compound	space group	functional	result
trigonal Al<sub>4</sub>In<sub>2</sub>P<sub>3</sub>Sb<sub>3</sub>	No. 156	GGA-PBEsol	elastic stiffness coefficient c<sub>44</sub> 25.22 GPa; polycrystalline Poisson's ratio ν (Hill average) 0.291; Vickers hardness predicted by an empirical model 4.292 GPa; polycrystalline longitudinal sound velocity 4.790 km s⁻¹; transverse acoustic velocity v<sub>T</sub> in polycrystalline form 2.602 km s⁻¹; θ<sub>D</sub> from elastic constants 290.9 K
rhombohedral PtRu<sub>3</sub>Sc<sub>2</sub>	No. 166	SevenNet-0 (machine-learned potential)	elastic stiffness coefficient c<sub>44</sub> 32.26 GPa; polycrystalline Poisson's ratio ν (Hill average) 0.418; polycrystalline longitudinal sound velocity 4.862 km s⁻¹; transverse acoustic velocity v<sub>T</sub> in polycrystalline form 1.823 km s⁻¹; θ<sub>D</sub> from elastic constants 240.2 K
cubic AlIrLiTa	No. 216	GGA-PBEsol	elastic stiffness coefficient c<sub>44</sub> 145.9 GPa; polycrystalline Poisson's ratio ν (Hill average) 0.266; polycrystalline longitudinal sound velocity 5.285 km s⁻¹; transverse acoustic velocity v<sub>T</sub> in polycrystalline form 2.986 km s⁻¹; θ<sub>D</sub> from elastic constants 408.1 K
trigonal Br<sub>6</sub>PbRbSb	No. 149	GGA-PBEsol	elastic stiffness coefficient c<sub>44</sub> 4.54 GPa; frequency of the highest optical mode at Γ in the computed cell 160.9 1/cm; polycrystalline Poisson's ratio ν (Hill average) 0.355; polycrystalline longitudinal sound velocity 1.836 km s⁻¹; transverse acoustic velocity v<sub>T</sub> in polycrystalline form 0.871 km s⁻¹; θ<sub>D</sub> from elastic constants 85.41 K
trigonal AlGa<sub>3</sub>N<sub>3</sub>P	No. 156	SevenNet-0 (machine-learned potential)	elastic stiffness coefficient c<sub>44</sub> 42.59 GPa; polycrystalline Poisson's ratio ν (Hill average) 0.317; Vickers hardness predicted by an empirical model 6.918 GPa; polycrystalline longitudinal sound velocity 6.023 km s⁻¹; transverse acoustic velocity v<sub>T</sub> in polycrystalline form 3.117 km s⁻¹; θ<sub>D</sub> from elastic constants 435.1 K
rhombohedral LiO<sub>6</sub>P<sub>2</sub>Ru	No. 146	GGA-PBEsol	elastic stiffness coefficient c<sub>44</sub> -1.23 GPa; highest spin moment of any atom 0.639 μ_B
Ti2V2GeSi	P4mm	MACE-MPA-0 (machine-learned potential)	elastic stiffness coefficient c<sub>44</sub> 91.84 GPa; polycrystalline Poisson's ratio ν (Hill average) 0.296
tetragonal AgGaSr<sub>2</sub>	No. 123	GGA-PBEsol	elastic stiffness coefficient c<sub>44</sub> 24.02 GPa; Drude ħω_p (rms average over x, y and z) 4.357 eV; Drude plasma frequency for light polarized in the basal plane 4.403 eV; Drude plasma energy ħω_p along the c axis 4.264 eV; direction-averaged ρλ 15.11 10⁻¹⁶ Ω m²; ρ<sub>0λ</sub> within the basal plane 15.65 10⁻¹⁶ Ω m²
tetragonal Cl<sub>4</sub>Rb<sub>2</sub>Yb	No. 139	PET-OMat-S (machine-learned potential)	elastic stiffness coefficient c<sub>44</sub> 5.19 GPa; polycrystalline Poisson's ratio ν (Hill average) 0.357; polycrystalline longitudinal sound velocity 2.760 km s⁻¹; transverse acoustic velocity v<sub>T</sub> in polycrystalline form 1.301 km s⁻¹; θ<sub>D</sub> from elastic constants 135.8 K
tetragonal AlFe<sub>3</sub>Ga<sub>2</sub>	No. 123	PET-OMat-S (machine-learned potential)	elastic stiffness coefficient c<sub>44</sub> 105.7 GPa; polycrystalline Poisson's ratio ν (Hill average) 0.327; polycrystalline longitudinal sound velocity 5.676 km s⁻¹; transverse acoustic velocity v<sub>T</sub> in polycrystalline form 2.880 km s⁻¹; θ<sub>D</sub> from elastic constants 419.3 K
La2CuSiAl6	P4mm	PET-OMat-S (machine-learned potential)	elastic stiffness coefficient c<sub>44</sub> 42.14 GPa; polycrystalline Poisson's ratio ν (Hill average) 0.288; polycrystalline longitudinal sound velocity 5.384 km s⁻¹; transverse acoustic velocity v<sub>T</sub> in polycrystalline form 2.939 km s⁻¹; θ<sub>D</sub> from elastic constants 359.6 K
tetragonal C<sub>5</sub>Si<sub>3</sub>Ti<sub>2</sub>	No. 119	MACE-MPA-0 (machine-learned potential)	elastic stiffness coefficient c<sub>44</sub> 77.94 GPa; polycrystalline Poisson's ratio ν (Hill average) 0.323; polycrystalline longitudinal sound velocity 8.758 km s⁻¹; transverse acoustic velocity v<sub>T</sub> in polycrystalline form 4.474 km s⁻¹; θ<sub>D</sub> from elastic constants 659.7 K
tetragonal C<sub>5</sub>Si<sub>4</sub>Ti	No. 82	PET-OMAD-S (machine-learned potential)	elastic stiffness coefficient c<sub>44</sub> 133.3 GPa; polycrystalline Poisson's ratio ν (Hill average) 0.271; polycrystalline longitudinal sound velocity 10.09 km s⁻¹; transverse acoustic velocity v<sub>T</sub> in polycrystalline form 5.654 km s⁻¹; θ<sub>D</sub> from elastic constants 844.8 K
tetragonal HfInScZn	No. 99	PET-OMat-S (machine-learned potential)	elastic stiffness coefficient c<sub>44</sub> 61.74 GPa; polycrystalline Poisson's ratio ν (Hill average) 0.331; polycrystalline longitudinal sound velocity 3.908 km s⁻¹; transverse acoustic velocity v<sub>T</sub> in polycrystalline form 1.963 km s⁻¹; θ<sub>D</sub> from elastic constants 240.5 K
tetragonal Cd<sub>2</sub>Hg<sub>2</sub>MgSe<sub>5</sub>	No. 119	MACE-MPA-0 (machine-learned potential)	elastic stiffness coefficient c<sub>44</sub> 20.53 GPa; polycrystalline Poisson's ratio ν (Hill average) 0.344; polycrystalline longitudinal sound velocity 3.144 km s⁻¹; transverse acoustic velocity v<sub>T</sub> in polycrystalline form 1.532 km s⁻¹; θ<sub>D</sub> from elastic constants 164.9 K
trigonal RbScTe<sub>2</sub>	No. 164	PET-OMAD-S (machine-learned potential)	elastic stiffness coefficient c<sub>44</sub> 19.54 GPa; polycrystalline Poisson's ratio ν (Hill average) 0.253; polycrystalline longitudinal sound velocity 3.409 km s⁻¹; transverse acoustic velocity v<sub>T</sub> in polycrystalline form 1.962 km s⁻¹; θ<sub>D</sub> from elastic constants 202.0 K